We ran PET-OMat-S (machine-learned potential) on Be2NiPdO6 (No. 146) and found that its atomic volume is 9.1 Å³/atom.
We ran PET-MAD-S 1.6+D3(BJ) (machine-learned potential) on HgB2C8N8 (No. 164) and found that its atomic volume is 16.8 Å³/atom.
When Ga2TeS (R3m) is calculated with HSE06+D3, the atomic volume is 26.4 Å³/atom.
We ran HSE06+D3 on AtIBr2 (No. 36) (remark: doubtful: it relaxed to a cell whose proportions differ from the given one's by over 8%) and found that its atomic volume is 46.0 Å³/atom.
We ran HSE06 on ordered GeSe0.5Te0.5 (No. 8) (-1.5% (001) biaxial strain) and found that its atomic volume is 25.0 Å³/atom.
When Ag3Zn6Ga2BO12 (No. 23) (+1.5% (010) biaxial strain) is calculated with PBEsol, the atomic volume is 11.8 Å³/atom.
When Pb3SSe2 (No. 164) (-1.5% (0001) biaxial strain) is calculated with PBEsol, the atomic volume is 27.0 Å³/atom.
When NbW3Ni4Ge4 (No. 6) (+1.5% (001) biaxial strain) is calculated with SevenNet-l3i5 (machine-learned potential), the atomic volume is 14.1 Å³/atom.
We ran r²SCAN on ZrNiPdSi2 (I-4m2) and found that its atomic volume is 14.7 Å³/atom.
When Y4Si2SeS (No. 160) is calculated with PBEsol, the atomic volume is 23.5 Å³/atom.
We ran PBEsol on Mn4CoNi15 (No. 123) and found that its atomic volume is 10.7 Å³/atom.
We ran PBEsol on Hf3Ge2 (No. 127) (external pressure of 7.5 GPa) and found that its atomic volume is 17.5 Å³/atom.